With GGA-PBEsol, we obtain for ordered Mg0.2Zn0.8S (No. 82) a cell volume per atom of 20 A^3/atom. Calculations on an ultrathin sheet of CuGaBr4 (No. 10) (layer count 2) with PBE+D3(BJ) yield an electron affinity χ of 4.8 eV.